DFT results

Pb2CdBi2 (I4/mmm)
functional: PET-OMAD-S (machine-learned potential)
remark: doubtful: the cell is unstable against strain in DFT
C11: 19.45 GPa
C12: 30.11 GPa
C13: 30.79 GPa
C33: 55.90 GPa
C44: -16.84 GPa